| Crystal | Symmetry | System | Functional | Remark | Result |
|---|---|---|---|---|---|
| adsorbate-free Ru(0001) | - | reaction NH2* → NH* + H* (ligand's decomposition on a metal; following NH3 → NH2* + H), cell cross-section 1.01 nm² parallel to the surface | r²SCAN+rVV10 | - | activation barrier 0.68 eV; reverse barrier 1.38 eV |
| 2H-WS2 | P63/mmc | Zn on W's site | DD-RSH-CAM | a lower state may be missing | lowest stable charge -2 e |
| SOCl₂ on unpassivated, bare Mo(110) | - | coverage 0.89 per nm², reacted: split into S (on Mo), O (on Mo) and 2 × Cl (on Mo), 1 S-O and 2 S-Cl bonds opened | vdW-DF2 | - | shortest bond from adsorbate O to surface Mo 2.06 Å |
| CuInP₂S₆ (monolayer, structure type CuInP₂S₆) | - | +1% in-plane biaxial strain, coherent polarization reversal, lattice parameters held fixed | PBEsol | not checked against measurements | switching barrier 232.54 meV per 10-atom cell |